ZnAl3 [C2/m], indium substitutional on zinc, 1/9 substitution by r²SCAN+D3(BJ) → substitution energy 0.52 eV
Ge7S3SeTe3 [P1], copper substitutional on germanium (next to 1 S and 2 Se), 1/14 substitution by HSE06 (remark: doubtful: it includes the strain energy of another functional's geometry) → substitution energy -0.25 eV
SrPtGa3 [C2/c], silicon substitutional on gallium (5-fold site), 1/18 substitution by r²SCAN+D3(BJ) → substitution energy -0.06 eV
FePt3 [P4/mmm], antimony substitutional on iron, 1/8 substitution by SevenNet-l3i5 (machine-learned potential) → substitution energy 0.01 eV
Cr3Si-type triniobium aluminide, bismuth substitutional on niobium, 1/24 substitution by r²SCAN+SOC (remark: doubtful: it includes the strain energy of another functional's geometry) → substitution energy 0.70 eV
V3Mo3Si2 [R32], antimony substitutional on silicon, 1/8 substitution by r²SCAN+D3(BJ) → substitution energy 1.54 eV
Zr6AuSn [Pm-3], gallium substitutional on tin, 1/4 substitution by AM05 (remark: doubtful: it includes the strain energy of another functional's geometry) → substitution energy 0.23 eV
NbCrP [P31m], arsenic substitutional on phosphorus (next to 6 Cr and 3 Nb), 1/9 substitution by r2SCAN → substitution energy 1.16 eV
IrNi [R-3m], gold substitutional on nickel, 1/16 substitution by HSE06 (remark: doubtful: it includes the strain energy of another functional's geometry) → substitution energy 0.89 eV
Ru2AlSi [P4/mmm], Fe substituting for Ru, 1 in 16 by r2SCAN → substitution energy 1.23 eV
Cs2CaCd2O4 [C2/m], nitrogen substitutional on oxygen (6-fold site), 1/12 substitution by HSE06 (remark: doubtful: it includes the strain energy of another functional's geometry) → substitution energy 4.83 eV
AgHg2AlS4 [I-42m], lead substitutional on silver, 1/5 substitution by BLYP → substitution energy 0.17 eV